a-InGaZnO₄ (cooling rate 270 K/ps), Ga atom (neighbours O at 1.81, 1.85 and 1.99 Å; H at 1.55 Å; nearest metal Zn at 2.70 Å; 1.55 Å from the defect) at interstitial H (charge -1; as H on metal; nearest metals Ga at 1.6 Å, Zn at 3.0 Å, In at 3.0 Å, Zn at 3.1 Å and Ga at 3.2 Å) / LAK ΔSCF on r2SCAN geometries (remark: not checked against measurements; a learned potential made the glass; usually not the lowest form at this charge; includes a lasting rearrangement of the glass; without the cell's charged background, about 0.2 eV higher per unit of positive charge) / XPS chemical shift ΔEb of the Ga 2p level relative to its mean in the defect-free film -0.22 eV
In₀.₅Ga₀.₅As(110) with an overlayer of Al₂O₃, Ga atom (bonded to 4 As at 2.48 to 2.49 Å; 9.1 Å into the In0.5Ga0.5As from the interface) in a stack / HSE06 ΔSCF (remark: atoms' shifts narrowly missed their lab check; one small model of the interface; the alloy is an ordered stand-in) / Ga 2p chemical shift from the average binding energy in the bulk-like region of the In₀.₅Ga₀.₅As 0.01 eV